r2SCAN+rVV10 gives a 3-atom In cluster on bare TiN(100) (lowest form found, unreacted with the surface) (remark: this method missed its lab check) a −E_form per atom of the adsorbed cluster, relative to isolated adatoms (positive = stable) of 0.48 eV, a binding energy of one atom to the rest of the adsorbed cluster, relative to an isolated adatom (positive if bound) of 0.62 eV and an average binding energy per atom of the supported cluster, free-atom reference (positive = bound) of 2.40 eV.